Calculated properties

RPBE ΔSCF on r2SCAN+rVV10 geometries predicts that a surface Ir atom (bonded to 9 Ir, and to S of the adsorbate; 0.1 Å above the adsorbate-free surface's top heavy atom; one of 2 alike) beside intact adsorbed SO2 on bare Ir(111) (coverage 0.98 per nm²) has an E$_{B}$(Ir 4f7/2) (E$_{F}$ = 0, calibrated to one experimental line) of 60.54 eV and an Ir 4f7/2 binding energy shift relative to the substrate peak of -0.27 eV.